At the r2SCAN level, cubic Na₂HgPb (No. 216) shows a ħω_p of 3.48 eV, a Fermi-surface rms average of v_F of 9.28 ×10⁵ m/s and a λ × ρ_0 of 38.8 ×10⁻¹⁶ Ω m². At the r2SCAN level, monoclinic Pt₅Al (No. 12) shows a ħω_p of 5.58 eV, a Fermi-surface rms average of v_F of 4.60 ×10⁵ m/s, a λ × ρ_0 of 8.36 ×10⁻¹⁶ Ω m², a minimum plasma energy ħω_p of 4.02 eV, a maximum plasma frequency of 6.81 eV and a ρλ along the most favorable axis of 5.96 ×10⁻¹⁶ Ω m². According to r2SCAN, tetragonal Ca₂MgZn₄Ga₃ (No. 115) has a ħω_p of 5.69 eV, a Fermi-surface rms average of v_F of 7.84 ×10⁵ m/s, a λ × ρ_0 of 12.4 ×10⁻¹⁶ Ω m², a minimum plasma energy ħω_p of 5.40 eV, a maximum plasma frequency of 5.83 eV and a ρλ along the most favorable axis of 11.3 ×10⁻¹⁶ Ω m². At the r2SCAN level, monoclinic La₃Ag₂Sn₄ (No. 12) shows a ħω_p of 2.62 eV, a Fermi-surface rms average of v_F of 4.39 ×10⁵ m/s, a λ × ρ_0 of 35.1 ×10⁻¹⁶ Ω m², a minimum plasma energy ħω_p of 1.83 eV, a maximum plasma frequency of 3.19 eV and a ρλ along the most favorable axis of 27.4 ×10⁻¹⁶ Ω m².